Simulation summary

| compound | space group | case | theory | remark | substitutional energy [eV] |
|---|---|---|---|---|---|
| PbSi2C3 | Imm2 | Ge substituting for Si, 1 in 10 | r2SCAN | doubtful: it includes the strain energy of another functional's geometry | 1.3 |
| rock-salt titanium nitride | No. 225 | Mo_Ti center, sublattice concentration 1/16 | PET-MAD-S 1.6 (machine-learned potential) | - | 3.2 |
| triclinic GeSi3C | No. 1 | B_C center (next to 3 Ge and 1 Si), sublattice concentration 1/6 | PBEsol | - | -0.7 |
| rhombohedral MoWB4 | No. 160 | Se_B center (site 2 of 4), sublattice concentration 1/16 | PBEsol | doubtful: it includes the strain energy of another functional's geometry | 3.8 |